Simulation summary

Compound, Space group, System, Theory, Remark, Result, experiment
ordered In0.5Al0.5Se, "Cm, #8", -, PBEsol, -, ΘD (elastic) 198.2 K, -
Mg2HgSnSe4, "Pmm2, #25", -, r2SCAN, -, ΘD (elastic) 253.8 K, -
Rb4KI5, Immm, -, r2SCAN, -, ΘD (elastic) 116.9 K, -
VNiSi, Pnma, -, HSE06, -, ΘD (elastic) 551.4 K, -
ZrAgSb, "Pnma, #62", -, r2SCAN, -, ΘD (elastic) 245.8 K, -
BaSF, "C2/m, #12", -, PBEsol, -, ΘD (elastic) 263.1 K, -
MgCd2Sc6Al3, "C2/m, #12", -, r2SCAN, -, ΘD (elastic) 391.2 K, -
wurtzite InP, P63mc, -, PBEsol, -, ΘD (elastic) 292.4 K, InP (F-43m): Debye temperature = 321 K
ordered In0.4Ga0.6As, "Cm, #8", -, GFN1-xTB (tight binding), -, ΘD (elastic) 239.6 K, -
ordered Mg0.75Hg0.25Se, "Pmm2, #25", keeping the Cd3HgSe4 lattice, r2SCAN, -, ΘD (elastic) 221.5 K, -
W2CrMn, "Fm-3m, #225", -, HSE06, doubtful, ΘD (elastic) 460.3 K, -
Ni6Al5Ge, "Cmmm, #65", -, PBEsol, -, ΘD (elastic) 477.0 K, -
Cs2MnF4, "I4/mmm, #139", -, r2SCAN, -, ΘD (elastic) 223.6 K, -
CsSnH, "P21/m, #11", -, PBEsol, -, ΘD (elastic) 121.0 K, -
Nb2V2C3, "C2/m, #12", -, HSE06, -, ΘD (elastic) 703.2 K, -
TiCoPtZn, "F-43m, #216", -, PBEsol, not the ground state, ΘD (elastic) 317.4 K, -
ZrGeO4, "Cmmm, #65", -, LDA, -, ΘD (elastic) 665.7 K; hole eff. mass (directional harmonic avg.) 1.628 m_0, -
Ru4NiGe5, "C2/m, #12", -, PBEsol, -, ΘD (elastic) 275.4 K, -
RaMgSbH, "P3m1, #156", -, PBEsol, -, ΘD (elastic) 224.7 K, -
Sc2Se2Te, "Immm, #71", -, LDA, -, ΘD (elastic) 286.4 K, -
Ti2Cu3Ni, "Cmmm, #65", -, PBEsol, -, ΘD (elastic) 299.4 K, -
La2Zr2O7, "C2/m, #12", -, PBEsol, -, ΘD (elastic) 278.7 K, -
La2NiGaO6, "C2/m, #12", ferromagnetic order, PBEsol, -, ΘD (elastic) 379.1 K, -
CrIr3, "Pm-3m, #221", -, r2SCAN, -, ΘD (elastic) 463.3 K, -